1. MgZn3O4 (Pm-3m): PBE (remark: doubtful: it includes the strain energy of another functional's geometry) energy of mixing from MgO and ZnO in the Fm-3m structure -5.006 meV/atom